compound	system	functional	remark	e²Qq/h (⁵⁹Co) [MHz]
diamond (carbon)	substitutional Co dopant, charge -2, spin 3/2, about Td symmetry, nucleus: Co with 4 C at 1.78 Å, part of the defect and with the most spin	HSE06	not checked against measurements	0.00